DFT results

PBE gives CuNi2Sn in P3m1 (-4.5% biaxial (0001) strain at constant perpendicular cell length) an average nearest-neighbor distance of 2.474 Å, a min. Sn–1NN distance of 2.463 Å and a longest Sn–neighbour distance in the first coordination sphere of 2.972 Å.
PBE+D3(BJ) gives CuSbSe2 (copper antimony diselenide) in Pnma (lattice parameters set to CuSbS2 values) an average nearest-neighbor distance of 2.374 Å and a mean distance between the Se site and its first-shell neighbors of 2.366 Å.
PBEsol gives HfN2Y in P4/mmm (lattice parameters set to LaHfN2 values) an average nearest-neighbor distance of 2.436 Å and an average Y-site bond length (6 nearest neighbors) of 2.442 Å.
PBE predicts that Fe2Co4InSb in R-3m (+6.75% shear strain between [11-20] and [1-100]) has an average nearest-neighbor distance of 2.508 Å, a min. Fe–1NN distance of 2.473 Å and a longest Fe–neighbour distance in the first coordination sphere of 3.086 Å.
PBE+D3(BJ) gives CdI2-type hafnium disulphide (+2% biaxial (0001) strain at constant perpendicular cell length) an average nearest-neighbor distance of 2.552 Å, a min. S–1NN distance of 2.552 Å and a longest S–neighbour distance in the first coordination sphere of 2.552 Å.
PBE predicts that Ba2Bi in I4/mmm (+2% biaxial (001) strain at constant perpendicular cell length) has an average nearest-neighbor distance of 3.658 Å, a min. Ba–1NN distance of 3.604 Å and a longest Ba–neighbour distance in the first coordination sphere of 4.733 Å.
PBEsol gives MnTe (manganese(II) telluride) in Cmcm (+4.5% biaxial (001) strain at constant perpendicular cell length) an average nearest-neighbor distance of 2.831 Å, a min. Te–1NN distance of 2.831 Å and a longest Te–neighbour distance in the first coordination sphere of 2.956 Å.
PBEsol gives B2CoFe2Pd in Cm (lattice parameters set to Fe2CoNiB2 values) an average nearest-neighbor distance of 2.066 Å and an average Pd-site bond length (15 nearest neighbors) of 2.456 Å.
PBEsol predicts that a freestanding sheet of ordered VS1.5Se0.5 (lattice parameters set to Sn2S3Se values) has an average nearest-neighbor distance of 2.290 Å, a thickness d from the bottommost to the topmost atom of 2.637 Å and an average V-site bond length (6 nearest neighbors) of 2.494 Å.
PBEsol gives SrCuNiAs2 in I-4m2 (+2.25% biaxial strain in the (110) plane, other dimensions held) an average nearest-neighbor distance of 2.585 Å, a min. Ni–1NN distance of 2.419 Å and a longest Ni–neighbour distance in the first coordination sphere of 2.419 Å.
PBE predicts that AgAs2CuSe2 in Pmn21 (lattice parameters set to AgCuAs2S2 values) has an average nearest-neighbor distance of 2.377 Å and an average Se-site bond length (4 nearest neighbors) of 2.439 Å.
PBEsol gives W2N (ditungsten nitride) in P-31m (lattice parameters set to Nb2N values) an average nearest-neighbor distance of 2.116 Å and an average W-site bond length (3 nearest neighbors) of 2.143 Å.